DFT results

Crystal, Symmetry, Functional, Stabilisation energy of the lowest-energy order found (collinear or non-collinear) with respect to the candidate's own magnetic order [meV per magnetic atom], Frozen-geometry noncollinear (NCL) energy gain [meV per magnetic atom], Stabilisation energy of non-collinear magnetic order with respect to the lowest-energy collinear order [meV per magnetic atom], Energy lowering from the most stable planar or collinear to a non-coplanar spin structure [meV per magnetic atom], Stabilisation of the most favourable collinear or non-collinear magnetic structure with respect to FM [meV per magnetic atom], Magnetization allowing for noncollinear spins [T]
sodium manganese iron oxide NaMn₂FeO₄, Pmn2₁, r²SCAN+U, 0.0, 0.0, 0.0, 0.0, 197, 0.55